Simulation summary

- ScZrTi (P6̄m2): r2SCAN+rVV10, from the Fermi surface average Drude plasma frequency 2.81 eV
- 3R-CuAlO₂: r2SCAN meta-GGA calculated energy gap 2.20 eV
- TaNb2Ga (P42/mmc): DFT (PBEsol) calculated energy gap 0.00 eV
- InGeP (P3m1), temperature: 300: Boltzmann equation in PET-MAD, on a structure that the potential relaxed and DFT didn't average κL at 300 K (MLIP, BTE) 30.71 W/(m K), largest eigenvalue of the κl tensor at 300 K (MLIP + BTE) 31.37 W/(m K), smallest eigenvalue of κ_lat (ML potential, phonon BTE, T = 300 K) 29.37 W/(m K), κL,max/κL,min at 300 K (MLIP, BTE) 1.07, directionally averaged lattice thermal conductivity κL of the isotopically pure crystal at 300 K from the phonon BTE with an ML potential 31.83 W/(m K), mode-averaged relative phonon linewidth ⟨Γ/ω⟩ (MLFF + BTE, 300 K) 0.40 %